Compound; Symmetry; Theory; Remark; Formation energy [eV atom⁻¹]
C2LiS2; C2/m; MACE-MPA-0 (machine-learned potential); -; -0.17
AuPd2Zn; I4/mmm; PET-OMAD-S (machine-learned potential); -; -0.35
Li2NaP; Fm-3m; RPA@r2SCAN; -; -0.67
ordered Sr0.25Ca0.75Cl2; Pm-3m; PET-OMat-S (machine-learned potential); -; -2.56
S8SnV2W; Pmm2; r2SCAN meta-GGA; doubtful: it includes the strain energy of another functional's geometry; -0.70
Pt5Sn; P-62m; r2SCAN meta-GGA; -; -0.20
ordered Mg0.8Hg0.2Se0.2Te0.8; I-4; MACE-MPA-0 (machine-learned potential); -; -0.82
cubic AuBiCa; -; SCAN; -; -0.91